Compound, Case, Functional, Remark, "E_coads (both molecules before reaction, negative when bound) [eV]", Energy of reaction for infinitely separated reactants and products [eV], Reaction energy from separated reactants to adsorbed products [eV], Combined desorption energy of the two volatile products [eV]
a-SiO2 (1.4 free OH nm⁻²), "etch step (*O)3Si(OH) + HF(g) + NH3(g) → (*O)3SiF + H2O(g) + NH3(g) (HF replacing OH, with NH3 as the proton's relay), Si site with initial Si-O bond lengths of 1.62, 1.63, 1.65 and 1.66 Å, cleavage of the 1.62 Å bond, 1.45 nm² surface cell", rev-vdW-DF2//r2SCAN+rVV10, "not checked against measurements; one patch of a glass that a learned potential made; one site of one small amorphous model; the surface is metastable, as it has a lower form", -1.45, -0.36, -0.84, 0.47